crystal & case & theory & remark & ΔE$_{B}$(In 1s, initial state) with respect to the pristine-film In average [eV] & In 1s binding energy shift in the initial-state approximation, relative to the same atom without the defect [eV] \\
\hline
a-InGaZnO$_{4}$ & In atom (bonded to 6 O; 3.92 Å from the defect) at an O vacancy holding one H (charge +1; as H on metal; the missing O was bonded to 1 In, 1 Ga and 1 Zn; nearest metals Ga at 1.7 Å, Zn at 2.1 Å, In at 2.3 Å, Zn at 2.8 Å and Zn at 3.0 Å) & DFT (r2SCAN) & not checked against measurements; a learned potential made the glass; without the cell's charged background, about 0.2 eV higher per unit of positive charge; with the core hole its sign may differ & 0.32 & -0.11 \\